{"compound": "AlCuPdZn", "system": "(110)-oriented slab, about 11 Å thick, with Ga for the outermost Al", "method": "PBEsol", "work function [eV]": 4.81}
{"compound": "AsSY", "space_group": "Pnma", "system": "(010) face, 9.4 Å film", "method": "HISS", "remark": "doubtful", "work function [eV]": 4.86}